MnHfGe [Pnma], double counting: fixed, bands: r2scan, kelvin: 600 by r2SCAN+DMFT at 600 K with a fixed double counting, paramagnetic -> band gap of the paramagnetic state from DMFT 0.0 eV, long-time μ_loc (DMFT) 2.08 μ_B, highest DMFT-calculated instantaneous local moment along the quantization axis 2.74 μ_B
V4O7 [P-1], double counting: fixed, bands: pbesol, kelvin: 600 by PBEsol+DMFT at 600 K with a fixed double counting, paramagnetic -> band gap of the paramagnetic state from DMFT 0.0 eV, largest long-lived local moment of the paramagnet along a single axis from dynamical mean-field theory 1.69 μ_B, highest DMFT-calculated instantaneous local moment along the quantization axis 2.06 μ_B; vs experimental value: V4O7 (P-1): band gap 0.15 eV